First-principles data

gas-phase dissociative electron attachment e⁻ + PHMe2 → PHMe + CH3⁻ by CCSD(T)//ωB97X-D3(BJ) (remark: not checked against measurements) → minimum energy thermochemically required for the reaction at 0 K 2.99 eV
polar orthorhombic (Pca21) Hf0.5Zr0.5O2 with Y on 18.8% of the cation sites and compensating vacancies on 4.69% of the O sites, stress-free, one quasi-random Hf13Zr13Y6O61 cell, single domain, axis 1 the long one and 3 along the polarization as counted from fluorite by DFT-PBEsol (remark: not checked against measurements; the polar phase is strongly distorted; a more distorted form of the stress-free polar phase is lower) → 31 component of the piezoelectric stress tensor e 0.13 C m⁻², 32 component of the piezoelectric stress tensor e -0.68 C m⁻², 15 component of the piezoelectric stress tensor e 0.11 C m⁻², 24 component of the piezoelectric stress tensor e 0.74 C m⁻²
a-InGaZnO4 (cooling rate 270 K/ps), O atom (bonded to 2 Ga and 1 Zn; 3.11 Å from the defect) at an O vacancy (charge 0; the missing O was bonded to 2 Ga and 1 Zn; nearest metals Zn at 1.6 Å, Ga at 1.8 Å, Ga at 1.8 Å, Zn at 3.2 Å and In at 3.4 Å) by LAK on r2SCAN geometries (remark: such values missed their lab check; a learned potential made the glass) → ¹⁷O quadrupole coupling constant (C_Q) 4.47 MHz
gas-phase reaction Co(tmeda)Cl2 → Co(tmeda)Cl + Cl, tmeda: tetramethylethylenediamine by r2SCAN-D4//PBE0-D3(BJ) (remark: not checked against measurements) → heat of reaction, ΔH, at 298 K 410.1 kJ/mol
isolated P⁰–Ta⁰ atom pair, lowest electronic state found, head-on collision, by centre-of-mass energy by scalar-relativistic CCSD(T) (remark: not checked against measurements) → r_min at 1000 eV 0.569 Å
isolated Mg⁰–Mn⁰ atom pair, lowest electronic state found, positive if the Mn end is positive by scalar-relativistic r2SCAN → μ(R = 1.6 Å) 0.36 D, μ(R = 1.8 Å) 0.41 D, μ(R = 2 Å) 0.44 D, μ(R = 2.2 Å) 0.44 D, μ(R = 2.4 Å) 0.42 D, μ(R = 2.6 Å) -0.88 D
Cl solute at the Σ19(116)[1-10] symmetric tilt GB in bcc Mo, interstitial, 3.27 solute atoms per nm² by PBEsol + Landauer transport (remark: the same calculation in r2SCAN missed its lab check on pure metals' clean boundaries; the solute changed the boundary's structure; may not be converged) → impurity-induced excess boundary resistance (resistance × area) 0.444 fΩ m², RA product 1.26 fΩ m², mean reflection coefficient for electrons 61.7 %, Landauer conductance per unit area 0.4882 ×10¹⁵ S/m²
amorphous In2O3, O atom (bonded to 4 In; 3.57 Å from the defect) at an O vacancy (charge +2; the missing O was bonded to 4 In; nearest metals In at 2.1 Å, In at 2.2 Å, In at 2.9 Å, In at 3.0 Å and In at 3.9 Å) by LAK on r2SCAN geometries (remark: such values missed their lab check; a learned potential made the glass) → ¹⁷O quadrupole coupling constant (C_Q) 2.74 MHz
single H trapped at an O vacancy in amorphous In–Ga–O with an In:Ga cation ratio of 1:2, charge -1, with H bonded to Ga at 1.68 Å, Ga at 1.80 Å, and 2.34 Å from the nearest O by DFT-r2SCAN (remark: a learned potential made the glass; this method's wavenumbers just missed their lab check) → maximum harmonic vibrational wavenumber of H 1605 cm⁻¹, net Bader charge of H -0.54 e
β-Si3N4(0001) surface with OH and NH densities of 6.0 and 6.0 nm⁻², respectively, reaction O-H* + HfCp2Me2 → O-Hf(C5H5)2Me* + CH4 (HfCp2Me2 = bis(cyclopentadienyl)dimethylhafnium), 1.50 nm² cell by r2SCAN+rVV10 (remark: the slab has a lower form) → d(Hf–O) of the new bond in the product 2.03 Å
CH3NC(CH3)NCH2 adsorbed on Ru(10-11) by r2SCAN+rVV10//rev-vdW-DF2 (remark: the same calculation in rev-vdW-DF2 missed its lab check on binding energies) → harmonic-oscillator adsorption free energy at 10 Pa, 200 °C -2.74 eV, harmonic-oscillator adsorption free energy at 10 Pa, 300 °C -2.44 eV, harmonic-oscillator adsorption free energy at 10 Pa, 400 °C -2.15 eV
AsH3 adsorbed on freestanding monolayer h-BN, coverage 0.74 per nm², intact by RPBE-D3//r2SCAN+rVV10 (remark: not checked against measurements) → E_ads (negative for stable adsorption) -0.21 eV